With DFT (r2SCAN), we obtain for CaLaMgZn (P4mm) an average Bader charge of Ca of 1.24 e, an average Bader charge of La of 0.90 e, an average Bader charge of Mg of -0.72 e and an average Bader charge of Zn of -1.42 e.

Calculations on Au$_2$MgPt (I$\bar{4}$m2) with DFT (r2SCAN) yield an average Bader charge of Mg of 1.66 e, an average Bader charge of Pt of -0.70 e and an average Bader charge of Au of -0.48 e.

Calculations on Na6AlF12 (R-3) with DFT (r2SCAN) yield an average Bader charge of Na of 0.91 e, an average Bader charge of Al of 2.64 e and an average Bader charge of F of -0.67 e.

Calculations on KS$_6$TaU (P312) with r²SCAN+rVV10 yield an average Bader charge of K of 0.85 e, an average Bader charge of U of 2.18 e, an average Bader charge of Ta of 2.23 e and an average Bader charge of S of -0.88 e.